Zr$_{3}$Se$_{4}$Te$_{2}$ [#164], in the Sn$_{3}$Se$_{4}$Te$_{2}$ lattice | r2SCAN+rVV10 (remark: without LO-TO splitting) | highest zone-center phonon 243 cm⁻¹
Ga5PAs3Sb [R3m] | PBEsol | formation energy -0.3 eV per atom
YCo$_{2}$BGe [#107] | r2SCAN | phonon-limited resistivity at 300 K 19 μΩ cm
SnCSi [#44], +1.2% biaxial strain parallel to (001) | LDA | volume 17 Å³ per atom
LaCuAl$_{6}$ [#123] | r2SCAN | volume 19 Å³ per atom
In$_{2}$Mg [#12] | PET-MAD-S 1.6 (machine-learned potential) (remark: without LO-TO splitting) | highest zone-center phonon 197 cm⁻¹
molybdenum dinitride [#187] | PBEsol+DMFT | largest lasting moment of a d shell in the paramagnet 0.000 μB | largest instantaneous moment of a d shell 1.664 μB
Sc$_{6}$AsP$_{2}$S$_{3}$ [#12] | r2SCAN | mean distance from As to its 6 nearest neighbours 2.665 Å | mean distance from P to its 6 nearest neighbours 2.607 Å
Rb3Cr3Te5S [Cm] | r2SCAN (remark: doubtful: two programs disagree under PBEsol) | hole mass (harmonic mean over directions) 0.777 m_e
KTlCu$_{4}$Nb$_{2}$S$_{8}$ [#6], -2% biaxial strain parallel to (100) | r2SCAN | energy relative to the unstrained cell 2.936 meV/atom | mean in-plane stress, positive in tension -1.060 GPa
TiVGe [#59] | HSE06 | calculated band gap 0.0 eV
Cd2Zn4S5Se [R3m] | vdW-DF-cx | hole mass (harmonic mean over directions) 0.394 m_e
CsMg$_{4}$PAs$_{2}$ [#123] | PET-MAD-S 1.6+D3(BJ) (machine-learned potential) | shear modulus (Hill average) 25.29 GPa | Young's modulus (Hill average) 60.14 GPa | elastic constant C11 89.69 GPa | elastic constant C12 15.42 GPa | elastic constant C13 10.99 GPa | elastic constant C33 48.71 GPa
SrAg$_{2}$Se$_{2}$ [#164] | PET-MAD-S 1.6 (machine-learned potential) | volume 25 Å³ per atom
LaInS$_{2}$ [#166] | MACE-MPA-0 (machine-learned potential) | lowest optical phonon at the zone centre (negative if imaginary) 33.82 cm⁻¹
RhPt$_{2}$NiAl$_{4}$ [#65] | HSE06 (remark: doubtful: it includes the strain energy of another functional's geometry) | formation energy -1.1 eV per atom